First-principles data

DFT (r2SCAN) run on γ-TiAl in P4/mmm, uniaxial [001] strain of +0.5% finished: N(E) within ~0.2 eV of EF = 0.792 states/eV per atom, mean magnitude of the group velocity on the Fermi surface = 4.098 10⁵ m/s, strain-induced change in total energy = 0.211 meV per atom, uniaxial stress σ (positive in tension) = 0.725 GPa